Simulation summary

## Ga7P2As4Sb in #160
PET-OMAD-S (machine-learned potential) results
elastic tensor component C44: 32.24 GPa
Poisson's ratio νH in the Hill approximation: 0.263
Vickers hardness (empirical model): 5.493 GPa
polycrystalline longitudinal sound velocity: 4.721 km/s
polycrystalline transverse sound velocity: 2.677 km/s
θD from the mean sound velocity: 313.0 K

## ZrIrAl in #189
SevenNet-l3i5 (machine-learned potential) results
elastic tensor component C44: 25.03 GPa
Poisson's ratio νH in the Hill approximation: 0.441
polycrystalline longitudinal sound velocity: 4.157 km/s
polycrystalline transverse sound velocity: 1.353 km/s
θD from the mean sound velocity: 176.2 K

## ordered TaMo0.75W0.25 in #123
PET-OMAD-S (machine-learned potential) results
elastic tensor component C44: 46.09 GPa
Poisson's ratio νH in the Hill approximation: 0.384
polycrystalline longitudinal sound velocity: 4.392 km/s
polycrystalline transverse sound velocity: 1.903 km/s
θD from the mean sound velocity: 252.1 K

## Ni2Au in P-3m1
PET-OMat-S (machine-learned potential) results
elastic tensor component C44: 53.95 GPa
Poisson's ratio νH in the Hill approximation: 0.364
polycrystalline longitudinal sound velocity: 4.274 km/s
polycrystalline transverse sound velocity: 1.974 km/s
θD from the mean sound velocity: 278.3 K

## TiZnIn2 in P4/mmm
SevenNet-l3i5 (machine-learned potential) results
elastic tensor component C44: 14.93 GPa
Poisson's ratio νH in the Hill approximation: 0.407
polycrystalline longitudinal sound velocity: 3.530 km/s
polycrystalline transverse sound velocity: 1.399 km/s
θD from the mean sound velocity: 175.3 K

## ZrMnIrGe in #216
DFT-r2SCAN results
elastic tensor component C44: 80.84 GPa
Poisson's ratio νH in the Hill approximation: 0.320
polycrystalline longitudinal sound velocity: 5.331 km/s
polycrystalline transverse sound velocity: 2.742 km/s
θD from the mean sound velocity: 371.9 K

## Pd2TeSe6 in #162
optB88-vdW results
elastic tensor component C44: 24.73 GPa
Poisson's ratio νH in the Hill approximation: 0.326
polycrystalline longitudinal sound velocity: 3.651 km/s
polycrystalline transverse sound velocity: 1.856 km/s
θD from the mean sound velocity: 218.4 K

## Lu3O in R-3c
MACE-MPA-0 (machine-learned potential) results
elastic tensor component C44: 39.46 GPa
Poisson's ratio νH in the Hill approximation: 0.288
polycrystalline longitudinal sound velocity: 3.384 km/s
polycrystalline transverse sound velocity: 1.846 km/s
θD from the mean sound velocity: 221.8 K

## KNa2P in #160
DFT-PBEsol results
elastic tensor component C44: 4.84 GPa
Poisson's ratio νH in the Hill approximation: 0.245
polycrystalline longitudinal sound velocity: 4.184 km/s
polycrystalline transverse sound velocity: 2.431 km/s
θD from the mean sound velocity: 259.3 K

## CsNaInBi in #160
PET-OMat-S (machine-learned potential) results
elastic tensor component C44: 5.34 GPa
Poisson's ratio νH in the Hill approximation: 0.303
polycrystalline longitudinal sound velocity: 1.946 km/s
polycrystalline transverse sound velocity: 1.034 km/s
θD from the mean sound velocity: 97.49 K

## Fe3Co4Ga in #123
PET-OMat-S (machine-learned potential) results
elastic tensor component C44: 128.4 GPa
Poisson's ratio νH in the Hill approximation: 0.300
polycrystalline longitudinal sound velocity: 5.916 km/s
polycrystalline transverse sound velocity: 3.160 km/s
θD from the mean sound velocity: 463.5 K

## NbMnNiAl in F-43m
DFT-PBEsol results
elastic tensor component C44: 103.1 GPa
Poisson's ratio νH in the Hill approximation: 0.358
polycrystalline longitudinal sound velocity: 6.243 km/s
polycrystalline transverse sound velocity: 2.935 km/s
θD from the mean sound velocity: 418.5 K